OFR2 gives Cr3W3Pt2 (R32) (remark: doubtful: it includes the strain energy of another functional's geometry) a formation energy of 0.0 eV per atom. r²SCAN gives Cd substituting for Al in Ni7Al (Fm-3m) (1 in 4) a lattice constant a of 7.046 Å, a mean distance from the doped site to its 12 nearest neighbours of 2.555 Å and a change in volume per atom of 1.750 %. BLYP predicts that the (110) surface of La3FeC3 (Cmcm) (13.4 Å film) (remark: doubtful: it includes the strain energy of another functional's geometry) has a surface energy of 1.3 J/m². GGA-PBEsol predicts that ZnCu₂Y (Pnma, #62) has an elastic Debye temperature of 294.4 K. GGA-PBEsol predicts that the CuCo₈(001) surface (I4/mmm, #139) (5.2 Å thick film) has a work function of 4.9 eV. OFR2 gives a vanadium substitutional on Ti (site 1 of 2) in titanium trialuminide (TiAl₃) (I4/mmm, #139) (with 25% vanadium) a density of states within about 0.4 eV of the Fermi level of 0.408 states/eV per atom. r²SCAN predicts that neutral Mg on the Ga site (MgGa) in GaYMgS₄ (Imma, #74) (28-atom simulation cell) has a reflectance at 589 nm of 16.08 %, a refractive index at 589 nm of 2.337, an extinction coefficient at 589 nm of 0.051, a refractive index at 193 nm of 2.598 and an extinction coefficient at 193 nm of 1.351. SevenNet-l3i5 (machine-learned potential) gives CuGe₂P₃ (Imm2, #44) a shear modulus (Hill average) of 32.24 GPa, a Young's modulus (Hill average) of 85.31 GPa, a Poisson's ratio (Hill average) of 0.323, a longitudinal speed of sound in a polycrystal of 5.378 km/s, a transverse speed of sound in a polycrystal of 2.749 km/s and an elastic Debye temperature of 340.2 K. Measurements on CuGe2P3 (phase not stated) find a Debye temperature of 429 K (from elastic constants). HSE predicts that the (010) surface plane of gallium niobate (GaNbO₄) (Pnc2, #30) (9.3 Å thick film) has a calculated band gap of 4.9 eV. HSE12+SOC predicts that Pb3SnSSe3 (Cm) has a calculated band gap of 0.5 eV. PET-OMat-S (machine-learned potential) predicts that the Bi₂AgPt(101̄0) surface (P3̄m1, #164) (3.8 Å thick film) has a surface energy of 0.4 J/m². LDA predicts that a P substitutional on B (PB) in Ni₄LaB (P3̄1m, #162) (1-in-6 replacement) has a density of states within about 0.4 eV of the Fermi level of 0.589 states/eV per atom. SG4 gives a neutral vacancy on the Al sublattice (VAl) in AlAg₅ (P4/mmm, #123) (24-atom supercell, Ag-rich conditions) (remark: doubtful) a formation energy of 0.8 eV. PBEsol+DMFT predicts that Al₈RuOs₂Fe (Pm, #6) has a largest lasting moment of a d shell in the paramagnet of 0.672 μB, a largest instantaneous moment of a d shell of 1.777 μB and a mass enhancement of the quasiparticles of 1.466. HSE gives a Ta substitutional on Ca (TaCa) in Co₄LaCa (F4̄3m, #216) (1-in-4 replacement) (remark: doubtful: the cells may be in different spin or electronic states, so their differences needn't come from the stated change) a density of states within about 0.4 eV of the Fermi level of 0.563 states/eV per atom, a spin polarisation near the Fermi level of -18.44 %, a net spin moment of the cell of 27.45 μB and a largest spin moment on one atom of 2.070 μB. r²SCAN gives Si substituting for O in scheelite-type CaMoO4 (I41/a) (1 in 16) a calculated gap between filled and empty levels of 0.557 eV.